{"formula": "MoNiP", "sg": "Pnma", "case": "(110)-oriented surface, thickness t = 9.2 Å", "xc": "HSEsol", "N(E) within ~0.2 eV of EF [states/eV per atom]": 0.421}
{"formula": "Rb₂Cu₂HfTe₄", "sg": "C222", "case": "Sb at the Te position, 1/16 substitution", "xc": "hybrid DFT (HSE06)", "unit-cell edge length a [Å]": 6.275, "cell length b [Å]": 14.95, "cell length c [Å]": 6.274, "average nearest-neighbor distance at the 3-coordinate dopant site [Å]": 2.678, "volumetric strain based on volume per atom [%]": -0.043}
{"formula": "LaZnIn", "sg": "P31m", "case": "Ga at the Zn position (next to 3 In and 6 La), 1/9 substitution", "xc": "vdW-DF3-opt1", "N(E) within ~0.4 eV of EF [states/eV per atom]": 0.686}
{"formula": "Rh8Pt", "sg": "I4/mmm", "xc": "SevenNet-0 (machine-learned potential)", "G_VRH [GPa]": 64.65, "Young's modulus (Voigt–Reuss–Hill average) [GPa]": 179.3, "stiffness matrix element C11 [GPa]": 372.7, "stiffness matrix element C12 [GPa]": 180.8, "stiffness matrix element C13 [GPa]": 238.5, "stiffness matrix element C33 [GPa]": 312.4}